With r2SCAN on HSE06 geometries, we obtain for the Mg–Sc complex (Mg_Al–Sc_Al) in aluminum nitride (charge 0, spin 1/2, about Cs symmetry, nucleus: Sc with 4 N at 2.04 to 2.05 Å, part of the defect, 4.98 Å from the atom with the most spin) a spin density integrated over the atom's Voronoi cell of 0.009 electrons. Calculations on an ordered monolayer of the amine C8H19N (R-NH2 → RNH2*, R = octyl) on pristine (110) surface of rutile SnO₂ (packing density 4.66 molecules/nm², 2 per supercell) with r2SCAN+rVV10 on rev-vdW-DF2 geometries (remark: this kind of calculation missed its lab check; sensitive to the slab's thickness; such changes were mostly too negative; not every molecule is bonded to the surface) yield a coating-induced vacuum level shift without band bending of -2.14 eV. With r2SCAN with HSE06 band edges, we obtain for interstitial Co in HfSiO4 in I41/amd (remark: a lower state may be missing; such peaks were too low in GaN) an E_em (radiative e⁻ capture, initial charge +2) of 3.33 eV. With transition-state theory on r2SCAN+rVV10, we obtain for the reaction Al-O + H2S → Al-SH + H-O of one molecule with one Al-O bond in amorphous LaAlO3 (at one 1.73 Å bond picked for a low transition state, with the attacked Al bonded to 4 O, and the leaving O to 2 Al and 1 La at angles of 114° and 138° to the bond) (remark: not checked against measurements; a learned potential made the glass; other bonds change too; may be several orders of magnitude too high; the search is unsure in glasses with a metal; the attacked bond doesn't fully break; includes a lasting rearrangement of the glass; no tunnelling or back reaction) a log₁₀ k_eff (effective rate per bond in s⁻¹, equilibrium with 1 bar gas, 25 °C) of -14.7. With DFT-PBEsol, we obtain for the band of the bend of OH bonded to Hf and Zr (mixed with the Zr-O stretch of OH bonded to Hf and Zr; symmetric Hf-O stretch of OH bonded to two Hf; the lower in wavenumber of 2 such; one mode per cell) at the reacting site after the step O-H* + ZrCl4 → O-ZrCl3* + HCl on hydroxylated monoclinic HfO2(-111), with 2.3 terminal OH and 2.3 bridging OH per nm² (1.3 nm² cell) (remark: not checked against measurements; the product may have lower forms; less sure, as it couples to atoms that were held) an out-of-plane IR intensity per cell of 23 km/mol. Calculations on the La–Ta complex (La_Zr–Ta_Hf) in ordered Hf₀.₅Zr₀.₅O₂ in Pc (polar orthorhombic phase, Hf and Zr in alternate (001) planes, charge -1, spin 1/2, about C1 symmetry, nucleus: O with 1 Hf at 2.07 Å, 2 Zr at 2.19 to 2.20 Å and 1 Ta at 2.30 Å, 2.3 Å from the atom with the most spin) with DFT-HSE06 (remark: the sign means little, as η is near 1) yield a ¹⁷O quadrupole coupling constant of 0.97 MHz and an EFG asymmetry (V_xx − V_yy)/V_zz of 0.96. Calculations on interstitial C in Pd2Si in P-62m (most stable site, C next to 2 Si and 3 Pd, C taken from diamond) with r2SCAN+rVV10 on rescaled r2SCAN geometries (remark: not checked against measurements) yield a solution energy E_sol excluding zero-point energy of 2.52 eV. Calculations on decohesion at a (111) layer of phosphorus atoms substituting for germanium in cubic germanium in Fd3̄m (1.79 P atoms/nm² (1 per 4 primitive surface cells), charge-neutral supercell, cleaved between atomic layers 2.46 Å apart) with HSE06 on r2SCAN geometries (remark: not checked against measurements; less certain, as the guest may lift the face's reconstruction) yield a change in relaxed work of separation per P atom (bulk-to-surface segregation energy, negative if embrittling) of -1.58 eV, a change in relaxed work of separation ΔW_sep/W_sep,0 relative to the pure crystal of -19.1 % and an ideal work of separation to form two relaxed surfaces of 1.923 J/m^2. With DFT-r2SCAN, we obtain for an O atom (of a hydroxyl; neighbours Zn at 1.94 Å (which has 5 O), In at 2.05 Å (6 O), In at 2.52 Å (6 O); H at 1.004 Å; 1.0 Å from the defect) at interstitial H (charge -1; as a hydroxyl; nearest metals Ga at 2.3 Å, Zn at 2.5 Å, In at 2.6 Å, Ga at 3.1 Å and In at 3.1 Å) in amorphous multicomponent oxide with In, Ga and Zn cations in a mole ratio of 2:3:1 (remark: such values missed their lab check; a learned potential made the glass; metals trap two of the electrons, and in HSE06 such forms are almost never as stable as charge +1; includes a lasting rearrangement of the glass; the sign means little, as η is near 1) a nuclear quadrupole coupling constant C_Q of ¹⁷O of -4.88 MHz and an electric-field-gradient (EFG) asymmetry η of 0.90. With HSE06 ΔSCF on r2SCAN+rVV10 geometries, we obtain for an Al atom (in C4H10AlO; bonded to O and C, and to 2 N and Ga of the surface) of reacted AlMe2(OiPr) (split into C4H10AlO (on Ga and N) and CH3 (on Ga)) on bare (101̄0) face of GaN (adsorbate coverage of 1.01 per nm²) (remark: not checked against measurements; other products may be lower) an Al 2p3/2 XPS chemical shift with respect to Al bound to O and 2 C in gas-phase dimethylaluminium isopropoxide of -0.60 eV. With DFT-r2SCAN, we obtain for the Cl–Na complex (Cl_Te–Na_Cd) in cadmium telluride (charge 0, C3v symmetry, atom: the defect's Na, with 1 Cl and 3 Te as neighbours) (remark: the cell may be too small) an ω_E (stiffest axis, all other atoms clamped) of 185 cm⁻¹, an Einstein wavenumber along the intermediate principal axis (all other atoms fixed) of 146 cm⁻¹ and an Einstein wavenumber along the softest principal axis (all other atoms fixed) of 145 cm⁻¹. With HISS, we obtain for W_Si in the vicinity of the SiO₂/Si₃N₄ heterointerface (1.2 Å into the amorphous SiO2 from interface 2, at a site bonded to 1 N + 3 O, Fermi level at the VBM of amorphous Si3N4, against bcc W and Si) (remark: one site in one model; a hybrid's energy for a metal is a doubtful reference; not checked against measurements) a ΔH_f (q = +2) of 2.69 eV, a ΔH_f (q = +1) of 2.45 eV and a ΔH_f (q = 0) of 4.50 eV. With DFT-r2SCAN, we obtain for vanadium replacing B in zincblende boron arsenide (spin-polarized, total moment 2 μB at charge state 0 and 3 μB at charge state -1, not the lowest-energy structure but a metastable one at charge state -1) (remark: one charge would lose its carrier to a band; such values missed their lab check) a PL band width W(0 K) for hole capture by the -1 state of 0.14 eV. Calculations on an O atom (bonded to 2 Ga and 1 Zn at 1.85 to 1.92 Å) in amorphous oxide of Ga and Zn in the atomic ratio 2:1 (undefected host, quenched structure no. 8) with HSE06 on r2SCAN geometries (remark: such values missed their lab check; a learned potential made the glass) yield a nuclear quadrupole coupling constant C_Q of ¹⁷O of 5.16 MHz. With rev-vdW-DF2, we obtain for CH2NH2 adsorbed on Si-terminated Mo5Si3(110) (remark: this method missed its lab check) an energy of formation from CH₄(g), NH₃(g) and H₂(g) of 0.29 eV. Calculations on a Ga atom (bonded to 5 O; 3.82 Å from the defect) at an O vacancy (charge 0; the missing O was bonded to 3 Ga; nearest metals Ga at 1.5 Å, Ga at 1.7 Å, Ga at 1.9 Å, Ga at 3.6 Å and Ga at 3.6 Å) in amorphous oxide of In and Ga in the atomic ratio 1:5 with DFT-r2SCAN (remark: not checked against measurements; a learned potential made the glass; with the core hole its sign may differ) yield an initial-state Ga 1s core-level shift (CLS) from the mean Ga binding energy in the defect-free film of -0.54 eV and an initial-state ΔBE(Ga 1s) vs. the same atom without the defect of -0.12 eV.